DFT results

Calculations on SrGeO3 (Pm-3m) (bands: hse06, direction: fastest, kelvin: 300, field: 300, length: 50, alpha: 0.26) with ensemble Monte Carlo (on r²SCAN's valleys corrected by HSE06, with an input set by hand) (remark: with an input chosen by hand, with imaginary phonons left out) yield a v_drift (electrons, F = 300 kV/cm) of 2.99 10⁷ cm/s, an ensemble-averaged electron energy at a field strength of 300 kV/cm of 0.603 eV, an electron ⟨v⟩ over the first 50 nm travelled at F = 300 kV/cm of 2.74 10⁷ cm/s and an electron drift mobility in the field direction from Monte Carlo simulation of 450 cm² V⁻¹ s⁻¹.